According to PBEsol, Pb3O4 (space group P42/mbc) (+1% biaxial strain in the (100) plane) has a conduction-band effective mass of 0.36 m₀.